Within r2SCAN+rVV10, I4/mcm Zr2Ni(211)/I4/mcm KN3(100) is found to have a shortest distance across of 2.04 Å and an interface dipole of 1.86 eV. the P6_422 TaSi2(10-10)/I-4 BAsO4(100) contact was studied in r2SCAN+rVV10 with HSE06 band edges (remark: this method failed a lab check: a barrier's change between two metals on one substrate), where its electron barrier equals 2.32 eV and its hole barrier equals 4.42 eV. ML Bi2Te3/TiC(100) was studied in r2SCAN+rVV10 with HSE06 band edges (remark: this method failed a lab check: a barrier's change between two contacts, against spectra), where its hole barrier equals 1.09 eV. F-43m ZnSe(110)/Fd-3m Si(100), lattice match 4 was studied in r2SCAN+rVV10, where its work of separation equals 1.20 J/m², its shortest distance across equals 2.34 Å and its interface dipole equals -0.301 eV. Im-3m Li(111)/Pnma Ni2Si(101), lattice match 3 was studied in r2SCAN+rVV10, where its work of separation equals 2.40 J/m², its shortest distance across equals 2.39 Å and its contact potential equals -2.10 eV. the Ge–SiGe (Ge fraction 0.25) heterointerface on a (110) Ge substrate was studied in HSE06 + SOC, where its electron barrier from the first layer into the second equals -0.305 eV, its hole barrier from the first layer into the second equals 0.432 eV, its computed first layer's gap equals 0.716 eV and its computed second layer's gap equals 0.843 eV. Within HSE06 + SOC, the CdZnO (Cd fraction 0.1875)–CdZnO (Cd fraction 0.25) heterointerface on a (10−10) Cd0.1875Zn0.8125O substrate (remark: this method failed a lab check: barrier for holes) is found to have a hole barrier from the first layer into the second of 0.0627 eV. a vertical LaOBr/HfSe3 heterostructure of monolayers was studied in r2SCAN+rVV10, where its binding energy equals 12.6 meV/Å², its spacing equals 3.53 Å and its interface dipole equals -0.0265 eV. the P6_3/mmc Hf3Al3C5(0001)/P-6m2 GaSe(0001) contact, lattice match 2 was studied in r2SCAN+rVV10 with HSE06 band edges (remark: this method failed a lab check: a barrier's change between two metals on one substrate), where its electron barrier equals 0.795 eV and its hole barrier equals 0.985 eV. Within r2SCAN+rVV10, P-3m1 BaMg2P2(0001)/Pcca BiGaO3(001) is found to have a work of separation of 0.835 J/m², a shortest distance across of 1.93 Å and an interface dipole of -0.627 eV. Within r2SCAN+rVV10, Ni(111) on BaWO4(001) (scheelite structure) is found to have a spacing of 2.13 Å. P4/nmm Ta2Se(001)/Im-3m Ta(100) was studied in r2SCAN+rVV10, where its work of separation equals 2.26 J/m², its shortest distance across equals 2.59 Å and its contact potential equals -0.307 eV.